DFT results

| Crystal | System | Theory | Remark | Result |
|---|---|---|---|---|
| OH-terminated amorphous HfO2 (6.7 OH nm⁻²) | reaction O-[C3H9Si]* + Hf(NMe2)4 → O-Hf(NMe2)3* + [C3H9Si]NMe2 (Hf(NMe2)4 = tetrakis(dimethylamido)hafnium) at a full inhibitor layer of (dimethylamino)trimethylsilane (bound by SiMe3(NMe2) + H* → SiC3H9* + C2H7N; 2.5 per nm²), 1.19 nm² cell | rev-vdW-DF2//r2SCAN+rVV10 | not checked against measurements; an unconfirmed saddle; one patch of a glass that a learned potential made; other bonds change too | TS energy relative to separated reactants 1.14 eV; activation barrier from the adsorbed state 1.90 eV |
| amorphous Ta2O5 with 4.7 OH per nm² | reaction O-H* + Ru(tmm)(CO)3 → O-Ru(CO)3(tmm·H)* (Ru(tmm)(CO)3 = tricarbonyl(trimethylenemethane)ruthenium) at a full inhibitor layer of aniline (bound by aniline + OH* → C6H6N* + H2O; 3.9 per nm²), less one molecule per cell,, 1.27 nm² cell | ωB97M-V//r2SCAN+rVV10 | not checked against measurements; one patch of a glass that a learned potential made; the slab has a lower form | TS energy relative to separated reactants 0.58 eV; activation barrier from the adsorbed state 1.30 eV; transition-state energy difference between the inhibited and uninhibited surfaces (inhibited − uninhibited, each at its best site) 0.34 eV; ΔEr for forming the adsorbed products from the non-interacting reactants -0.81 eV |
| α-cristobalite SiO2(101) with 4.9 OCH3 per nm² | reaction OMe* + SiMe3(NMe2) → NMe2* + SiMe3(OMe) (SiMe3(NMe2) = (dimethylamino)trimethylsilane), 1.63 nm² cell | HSE06-D3(BJ)//r2SCAN+rVV10 | r2SCAN+rVV10 missed its lab check on barriers | TS energy relative to separated reactants 1.42 eV |
| GaN(0001) with co-adsorbed H on surrounding sites | reaction SiH2(g) + NH2* → NH(SiH3)* (insertion in a surface bond) at a surface Ga atom, H on three top atoms in four, a neighbouring Ga bears H, 1.05 nm² cell | rev-vdW-DF2//r2SCAN+rVV10 | not checked against measurements; a higher saddle may lie on the way; a structure isn't fully relaxed; the surface rearranged as it relaxed | transition state energy with respect to the isolated reactants -0.59 eV |
| amorphous Nb2O5 | reaction Nb-O + H2O → Nb-OH + H-O of one molecule with one Nb-O bond, mean over 3 typical bonds | PBE0-D3(BJ) on r2SCAN+rVV10 geometries | barely checked against measurements; a learned potential made the glass; probably about 0.2 eV too low, to judge by coupled cluster on molecules; the search is unsure in glasses with a metal; at some sites the attacked bond doesn't fully break | ΔE‡ (relative to the separated gas molecule and glass) 0.74 eV |
| a-Si:H with 10 at.% H (H12Si108 model) | reaction Si-Si + H2 → Si-H + H-Si of one molecule with one Si-Si bond, at one 2.37 Å bond picked for a low transition state, with the attacked Si bonded to 4 Si, and the leaving Si to 4 Si at angles of 84°, 121° and 131° to the bond | rev-vdW-DF2 on r2SCAN+rVV10 geometries | barely checked against measurements; a learned potential made the glass; other bonds change too; some cells of the glass have a lower form; probably about 0.2 eV too low, to judge by coupled cluster on molecules; the highest of 2 saddles; a higher saddle may lie on the way | ΔE‡ (relative to the separated gas molecule and glass) 1.11 eV |
| bare ruthenium(0001) | reaction HfCp(NMe2)3 → C11H22HfN3* + H* (by C-H scission; HfCp(NMe2)3 = (cyclopentadienyl)tris(dimethylamido)hafnium) at a full inhibitor layer of iodoethane (bound by EtI → C2H4* + I* + ½ H2; 2.5 per nm²), less one molecule per cell,, 1.57 nm² cell | r2SCAN+rVV10 | not checked against measurements | TS energy relative to separated reactants -1.19 eV; activation barrier from the adsorbed state 0.96 eV; transition-state energy difference between the inhibited and uninhibited surfaces (inhibited − uninhibited, each at its best site) 1.86 eV; ΔEr for forming the adsorbed products from the non-interacting reactants -1.85 eV |
| bare iridium(111) | reaction Ru(tmm)(CO)3 → Ru(tmm)(CO)2* + CO* (Ru(tmm)(CO)3 = tricarbonyl(trimethylenemethane)ruthenium), 1.02 nm² cell | r2SCAN+rVV10 | this method missed its lab check on barriers | TS energy relative to separated reactants -3.21 eV |
| Si36F8O68 model of FSG (SiOF) containing 7 atom % F | reaction Si-O + H2 → Si-H + H-O of one molecule with one Si-O bond, at one 1.62 Å bond picked as typical, with the attacked Si bonded to 4 O, and the leaving O to 2 Si at an angle of 128° to the bond | r2SCAN+rVV10 | barely checked against measurements; the glass is a bond-switching model; probably about 0.2 eV too low, to judge by coupled cluster on molecules; a higher saddle may lie on the way | ΔE‡ (relative to the separated gas molecule and glass) 2.69 eV; Ea (from the molecule's lowest state next to the bond) 2.82 eV |
| a-HfSiO4 | reaction Hf-O + H2 → Hf-H + H-O of one molecule with one Hf-O bond, at one 2.24 Å bond picked as typical, with the attacked Hf bonded to 6 O, and the leaving O to 1 Si and 2 Hf at angles of 104° and 127° to the bond | rev-vdW-DF2 on r2SCAN+rVV10 geometries | barely checked against measurements; a learned potential made the glass; probably about 0.2 eV too low, to judge by coupled cluster on molecules; the search is unsure in glasses with a metal; the attacked bond doesn't fully break | ΔE‡ (relative to the separated gas molecule and glass) 2.12 eV; Ea (from the molecule's lowest state next to the bond) 2.16 eV |
| amorphous SiBCN with 8 at.% H (Si28B24N54C8H10 model) | reaction B-N + H2 → B-H + H-N of one molecule with one B-N bond, at one 1.44 Å bond picked for a low product, with the attacked B bonded to 2 N and 1 C, and the leaving N to 1 H and 2 B at angles of 104° and 114° to the bond | r2SCAN+rVV10 | barely checked against measurements; the glass is a bond-switching model; this glass's gap and easiest reactions may be those of defects; probably about 0.2 eV too low, to judge by coupled cluster on molecules; a higher saddle may lie on the way | ΔE‡ (relative to the separated gas molecule and glass) 1.49 eV; Ea (from the molecule's lowest state next to the bond) 1.44 eV |
| organosilicate glass (SiCOH) with one methyl group to three Si (modelled as Si30C10O55H30) | reaction Si-CH3 + HF → Si-F + CH4 of one molecule with one Si-CH3 bond, at one 1.83 Å bond picked for a low transition state, with the attacked Si bonded to 3 O and 1 C, and the leaving C to 3 H and 1 Si at angles of 109°, 111° and 113° to the bond | rev-vdW-DF2 on r2SCAN+rVV10 geometries | barely checked against measurements; the glass is a bond-switching model; probably about 0.2 eV too low, to judge by coupled cluster on molecules | ΔE‡ (relative to the separated gas molecule and glass) 1.28 eV; Ea (from the molecule's lowest state next to the bond) 1.56 eV |
| hydroxylated (-111) surface of monoclinic ZrO2, with 4.5 bridging OH groups per nm² | reaction O-H* + Zr(NMe2)4 → O-Zr(NMe2)3* + HNMe2 (Zr(NMe2)4 = tetrakis(dimethylamido)zirconium) at a full inhibitor layer of bis(dimethylamino)dimethylsilane (bound by SiMe2(NMe2)2 + H* → SiC4H12N* + C2H7N; 2.3 per nm²), less one molecule per cell,, 1.33 nm² cell | rev-vdW-DF2//r2SCAN+rVV10 | not checked against measurements | TS energy relative to separated reactants -1.09 eV; activation barrier from the adsorbed state 0.48 eV; transition-state energy difference between the inhibited and uninhibited surfaces (inhibited − uninhibited, each at its best site) 0.92 eV; ΔEr for forming the adsorbed products from the non-interacting reactants -1.66 eV; reaction energy between isolated reactants and isolated products -2.09 eV |
| bare molybdenum(110) | reaction Mo(cht)(CO)3 → Mo(cht)(CO)3* (between the inhibitors; Mo(cht)(CO)3 = tricarbonyl(cycloheptatriene)molybdenum) at a full inhibitor layer of (dimethylamino)trimethylsilane (bound by SiMe3(NMe2) → SiC5H14N* + ½ H2; 2.0 per nm²), 1.54 nm² cell | rev-vdW-DF2//r2SCAN+rVV10 | not checked against measurements; the inhibitors move aside, over an unknown barrier; the top may be a constrained point on the way into the layer | TS energy relative to separated reactants 0.11 eV; activation barrier from the adsorbed state 0.61 eV |
| Si32C16O48H32 model of organosilicate glass (SiCOH) in which one bridge in four is CH2 | reaction Si-C + H2 → Si-H + H-C of one molecule with one Si-C bond, at one 1.88 Å bond picked for a low transition state, with the attacked Si bonded to 1 O and 3 C, and the leaving C to 2 H and 2 Si at angles of 107°, 108° and 117° to the bond | r2SCAN+rVV10 | barely checked against measurements; the glass is a bond-switching model; other bonds change too; probably about 0.2 eV too low, to judge by coupled cluster on molecules | ΔE‡ (relative to the separated gas molecule and glass) 2.59 eV; Ea (from the molecule's lowest state next to the bond) 2.59 eV |
| OH-terminated amorphous Al2O3 (7.2 OH nm⁻²) | reaction O-H* + MoO2Cl2 → O-MoO2Cl* + HCl at a full inhibitor layer of dichlorodimethylsilane (bound by SiMe2Cl2 + H* → SiC2H6Cl* + HCl; 3.6 per nm²), less one molecule per cell,, 1.11 nm² cell | rev-vdW-DF2//r2SCAN+rVV10 | not checked against measurements; one patch of a glass that a learned potential made; the slab has a lower form | TS energy relative to separated reactants 0.78 eV; activation barrier from the adsorbed state 1.31 eV; ΔEr for forming the adsorbed products from the non-interacting reactants 0.48 eV; reaction energy between isolated reactants and isolated products 0.20 eV |